Simulation summary

(11-20) AgLaSeTe surface in R-3m, no. 166, 4.7 Å film | HSE06 | calculated band gap: 2.40 eV
Cs2GaLi3O4 in Ibam, no. 72, Na_Li (site 2 of 2), 1 in 12 | GW (G0W0@HSE06) | calculated widest gap near the Fermi level: 6.458 eV | calculated gap between filled and empty levels: 6.458 eV
(11-20) Ag2Cu2In surface in R-3m, no. 166, 10.1 Å film | r2SCAN+D4 | density of states within about 0.2 eV of the Fermi level: 0.365 states/eV per atom
NiAs-type PtSn in P63/mmc, Ge substituting for Sn, 6.25% Ge | HSE06 | density of states within about 0.4 eV of the Fermi level: 0.279 states/eV per atom
B2Ba3Pt7 in C2/m, no. 12, Ga_B, 1 in 6 | PBEsol | substitution energy: 0.37 eV
Al2Fe3 in Fdd2, no. 43 | CHGNet 0.3.0 (machine-learned potential) | volume: 12.1 Å³ per atom
Hf3S4Se4V in Pm, no. 6 | rVV10 | energy of formation: -1.29 eV per atom
SrCuZnGe2 in P4/nmm | MACE-MPA-0 (machine-learned potential) (remark: without LO-TO splitting) | top optical phonon: 180 cm⁻¹
Mo2Ta3W4 in P-3m1, no. 164, neutral Ta_W (next to 3 Mo, 4 Ta and 1 W), 36-atom cell | PBEsol | density of states within about 0.4 eV of the Fermi level: 0.540 states/eV per atom
ordered Ga0.75Al0.25P in I-42m, no. 121, Ge_Ga (site 2 of 2), 1 in 15 | PBEsol+D3 (remark: doubtful: it includes the strain energy of another functional's geometry) | substitution energy: 1.59 eV
Pd6Au5In in Immm, neutral In-on-Pd antisite (next to 6 Au, 2 In and 4 Pd), 36-atom cell | r2SCAN | mean outward shift of the defect site's first shell of neighbours: 0.031 Å | largest shift of a host atom: 0.169 Å
melilite-type MnO7Si2Sr2, neutral V_O (site 1 of 3), 48-atom cell | HSE06 | calculated widest gap near the Fermi level: 4.202 eV | calculated gap between filled and empty levels: 4.202 eV | net spin moment of the cell: 20 μB | largest spin moment on one atom: 4.264 μB
V2PtSi2 in P4/mbm | PBEsol | volume: 13.2 Å³ per atom
ordered LaIr2In0.5Ga1.5 in P-4m2, no. 115, Pb_In, 1 in 4 | r2SCAN+SOC (remark: doubtful: it includes the strain energy of another functional's geometry) | substitution energy: 0.79 eV
AuBiTe, slab model of the (001) surface, about 10 Å thick (on the ordered crystal's own axes) | PBEsol | density of states within about 0.2 eV of the Fermi level: 0.375 states/eV per atom
(110) Cr2Mn3V surface in P4/mmm, no. 123, 9.9 Å film | HSE06 | density of states within about 0.2 eV of the Fermi level: 0.569 states/eV per atom
Co6Ti7 in R-3m, no. 166 | PBEsol+SOC | density of states within about 0.4 eV of the Fermi level: 1.132 states/eV per atom
C2Nb3 in C2/m, no. 12 | PET-OMAD-S (machine-learned potential) | volume: 12.7 Å³ per atom
CdI3Li in C2/m, no. 12, free-standing 2D crystal, 2 layers | HSE06+D3 | ionization potential: 7.07 eV
Y2ScZn in P4mm | HSE06 | density of states within about 0.2 eV of the Fermi level: 0.789 states/eV per atom | mean Fermi velocity: 2.589 10⁵ m/s
(001) InPoRb surface in Cmcm, no. 63, 8.3 Å film | r2SCAN | mean distance to the nearest neighbour: 3.293 Å | distance between the film's outermost nuclei: 5.779 Å | shortest distance between two atoms: 3.039 Å
(001) FePt2 surface in I41/amd, no. 141, 23.0 Å film | HISS (remark: doubtful: it includes the strain energy of another functional's geometry) | surface energy: 2.06 J/m²
La6RuIr2Rh in R3, Zr substituting for La (site 2 of 2), 1 in 18 | HISS | density of states within about 0.4 eV of the Fermi level: 0.461 states/eV per atom
Ba2SrMg in P4/mmm | MS0 | density of states within about 0.2 eV of the Fermi level: 1.189 states/eV per atom | mean Fermi velocity: 2.665 10⁵ m/s